Simulation summary

Calculations on an O atom (bonded to 3 In and 1 Ga; 2.92 Å from the defect) at an O vacancy (charge 0; the missing O was bonded to 2 In and 1 Ga; nearest metals In at 1.5 Å, Ga at 1.7 Å, In at 2.5 Å, Zn at 3.2 Å and In at 3.5 Å) in reduced-density amorphous InGaZnO₄ (ρ = 5.53 g cm⁻³) with r2SCAN (remark: such values missed their lab check; a learned potential made the glass) yield a ¹⁷O QCC (C_Q) of 4.10 MHz and an EFG asymmetry parameter η of 0.60.